First-principles data

Zn2MnBa2As2O2 [I4/mmm, tetragonal], alternating spin-up and spin-down (110) planes by r²SCAN → magnetic moment 0.00 Bohr magnetons per atom
Cu2Sb-type MnAlGe [P4/nmm], -1% uniaxial strain along [100] by HSE06 → magnetic moment 1.18 Bohr magnetons per atom; vs expt.: unstrained MnAlGe (Cu2Sb type, P4/nmm): saturation moment per atom = 0.567 μB
Ca4Mn3Zn [Pmm2], at 1.5 GPa by LDA → magnetic moment 1.35 Bohr magnetons per atom
MnNa2F6 [P-31m, trigonal], ferromagnetic by PBEsol → magnetic moment 0.33 Bohr magnetons per atom